Within HSE06 hybrid DFT, Al6Ge5 (space group R-3c) is found to have a net magnetization of 0.00 Bohr magnetons per atom. tetragonal Cd4MnSe4Te (space group I-4) was studied in r²SCAN+rVV10, without spin-orbit coupling, averaged at 300 K, over all directions, where its average effective mass of holes equals 0.73 m0. Within the free ion's multiplets, orthorhombic AsEuMn2N (space group Cmcm) is found to have an effective magnetic moment of the free f ion at room temperature of 7.9 μB. Within r²SCAN+rVV10, orthorhombic Ga3RbTe4 (space group Pbam) is found to have a volumetric mass density of 5.06 g cm⁻³, an energy relative to competing phases of 21 meV per atom and a cohesive energy of 3.10 eV per atom. Within r2SCAN meta-GGA, BeGeN2 (space group I-42d) is found to have a volume per atom of 9.2 A^3/atom. Within r²SCAN+U, monoclinic Mn2O6SbSc (space group C2/c) (elements: metals) is found to have a lowest energy change on exchanging the positions of two dissimilar atoms of 0.41 eV. Within r2SCAN meta-GGA, triclinic GdLu7Mo12O48 (space group P1) is found to have a volume per atom of 13.0 A^3/atom. Within r2SCAN meta-GGA, hexagonal B2BiSc2 (space group P-6m2) is found to have a volumetric mass density of 6.83 g cm⁻³, an energy relative to competing phases of 189 meV per atom, a cohesive energy of 5.24 eV per atom and a DOS at EF of 0.35 per eV per atom.